DFT results

Crystal	Method	Remark	Activation energy for diffusion along [1-10] (including any defect formation energy) [eV]	Activation energy for diffusion along [11-2] (including any defect formation energy) [eV]	Minimum activation energy over directions, referenced to bulk diffusion [eV]	Activation enthalpy of s·δ·Dgb relative to volume diffusion, lowest-energy direction [eV]
W diffusion along the Σ3 (111)[1-10] symmetric tilt grain boundary in fcc Rh	DFT (PBEsol)	the same calculation in r2SCAN missed its lab check	3.97	3.97	-0.46	-0.53